DFT results

According to PBE0, AuAl31O48 (space group R3) (remark: the magnetic order is undecided) has a highest magnetic moment on any atom of 0.90 μB and a volume magnetization μ0M of 0.03 T.
According to DFT-r2SCAN, Y6InSi2 (space group Immm) has a highest magnetic moment on any atom of 0.06 μB, a volume magnetization μ0M of 0.02 T and a magnitude of the spin polarization at the Fermi level of 4 %.